First-principles data

AlN(0001), with NH2 on three in four of the top Al atoms and NH3 on the rest, carrying the product of N-H* + Ru(EtCp)(dmpd) → N-Ru(EtCp)* + Hdmpd, H2 adsorbed, 1.00 nm² cell, gas at 10 Pa by transition-state theory on optB88-vdW//r2SCAN+rVV10 (remark: not checked against measurements; the polar slab has an unscreened field; the precursor's own reaction is doubtful) → log10(equilibrium coverage) of the molecularly adsorbed species at 250 °C, as a fraction of sites and with reactions neglected -6.0
non-crystalline HfO2 with 6.7 surface OH groups per square nanometer, tetrakis(ethylmethylamido)hafnium adsorbed on a full inhibitor layer of ethanol (bound by EtOH + OH* → C2H5O* + H2O; 5.9 per nm²), 1.19 nm² cell, gas at 10 Pa by transition-state theory on r2SCAN+rVV10 (remark: not checked against measurements; crowded by its periodic images; one patch of a glass that a learned potential made; with estimated vibrations) → log10(equilibrium coverage) of the molecularly adsorbed species at 250 °C, as a fraction of sites and with reactions neglected -8.4
bare tetragonal W2N(001), of the β-Mo2N type, MoO2Cl2 adsorbed on a full inhibitor layer of (dimethylamino)trimethylsilane (bound by SiMe3(NMe2) → SiC5H14N* + ½ H2; 2.0 per nm²), less one molecule per cell,, 1.46 nm² cell, gas at 10 Pa by transition-state theory on rev-vdW-DF2//r2SCAN+rVV10 (remark: not checked against measurements; a better pose may have been missed; its electronic state is in doubt; the slab has a lower form; with estimated vibrations) → log10(equilibrium coverage) of the molecularly adsorbed species at 400 °C, as a fraction of sites and with reactions neglected 0.0
Ru(0001)-(2×2)-O (0.25 ML, hcp sites), HfCl4 adsorbed on a full inhibitor layer of (dimethylamino)trimethylsilane (bound by SiMe3(NMe2) → SiC3H9* + C2H6N*; 1.1 per nm²), less one molecule per cell,, 1.76 nm² cell, gas at 10 Pa by transition-state theory on rev-vdW-DF2//r2SCAN+rVV10 (remark: not checked against measurements; with estimated vibrations) → log10(equilibrium coverage) of the molecularly adsorbed species at 250 °C, as a fraction of sites and with reactions neglected 0.0
amorphous MoO3 slab with a surface OH density of 4.1 per nm², modeling the native oxide on molybdenum, MoO2Cl2 adsorbed on a full inhibitor layer of bis(dimethylamino)dimethylsilane (bound by SiMe2(NMe2)2 + H* → SiC4H12N* + C2H7N; 2.0 per nm²), 1.46 nm² cell, gas at 10 Pa by transition-state theory on rev-vdW-DF2//r2SCAN+rVV10 (remark: not checked against measurements; one patch of a glass that a learned potential made; with estimated vibrations) → log10(equilibrium coverage) of the molecularly adsorbed species at 400 °C, as a fraction of sites and with reactions neglected -9.6
bare Mo(110) surface, MoCl5 adsorbed on a full inhibitor layer of hexanethiol (bound by HexSH → C6H13S* + ½ H2; 5.9 per nm²), 1.54 nm² cell, gas at 10 Pa by transition-state theory on r2SCAN+rVV10 (remark: not checked against measurements; each molecule is taken to wait as the bound ion; the adsorbed precursor is ionized, so this holds only at about one per cell; with estimated vibrations) → log10(equilibrium coverage) of the molecularly adsorbed species at 400 °C, as a fraction of sites and with reactions neglected -2.9
bare NiAl(110), HfCl4 adsorbed on a full inhibitor layer of butanethiol (bound by BuSH → C4H9S* + ½ H2; 6.5 per nm²), less one molecule per cell,, 0.92 nm² cell, gas at 10 Pa by transition-state theory on rev-vdW-DF2//r2SCAN+rVV10 (remark: not checked against measurements; the reference layer relaxed to a lower form; with estimated vibrations) → log10(equilibrium coverage) of the molecularly adsorbed species at 250 °C, as a fraction of sites and with reactions neglected -10.1
bare Cu(110), tetrakis(dimethylamido)hafnium adsorbed on a full inhibitor layer of aniline (bound by aniline → C6H6N* + ½ H2; 3.7 per nm²), less one molecule per cell,, 1.08 nm² cell, gas at 10 Pa by transition-state theory on rev-vdW-DF2//r2SCAN+rVV10 (remark: not checked against measurements; with estimated vibrations) → log10(equilibrium coverage) of the molecularly adsorbed species at 250 °C, as a fraction of sites and with reactions neglected -8.5
amorphous WO3 with 4.1 OH per nm² (a model of tungsten's native oxide), carrying the product of O-H* + MoCp2H2 → O-MoH2(C5H5)* + CpH, H2 adsorbed, 1.46 nm² cell, gas at 10 Pa by transition-state theory on optB88-vdW//r2SCAN+rVV10 (remark: not checked against measurements; one patch of a glass that a learned potential made) → log10(equilibrium coverage) of the molecularly adsorbed species at 250 °C, as a fraction of sites and with reactions neglected -7.9
β-Si3N4(0001) with 6.0 OH and 6.0 NH per nm², carrying the product of O-H* + RuCpEt(CO)2 → O-Ru(C5H5)(CO)2* + C2H6, H2 adsorbed, 1.50 nm² cell, gas at 10 Pa by transition-state theory on ωB97M-V//r2SCAN+rVV10 (remark: not checked against measurements; the slab has a lower form) → log10(equilibrium coverage) of the molecularly adsorbed species at 250 °C, as a fraction of sites and with reactions neglected -7.6
NH2-covered SiO2(101) in the α-cristobalite phase with an areal density of 4.9 NH2/nm², methoxo(methyl)bis(methylcyclopentadienyl)hafnium adsorbed, 1.63 nm² cell, gas at 10 Pa by transition-state theory on r2SCAN+rVV10 (remark: not checked against measurements; the slab has a lower form; the surface is metastable, as it has a lower form) → log10(equilibrium coverage) of the molecularly adsorbed species at 250 °C, as a fraction of sites and with reactions neglected -6.3
bare W(110) surface, bis(tert-butylimido)bis(dimethylamido)molybdenum adsorbed on a full inhibitor layer of aniline (bound by aniline → C6H6N* + ½ H2; 2.7 per nm²), 1.48 nm² cell, gas at 10 Pa by transition-state theory on r2SCAN+rVV10 (remark: not checked against measurements; with estimated vibrations) → log10(equilibrium coverage) of the molecularly adsorbed species at 250 °C, as a fraction of sites and with reactions neglected -6.3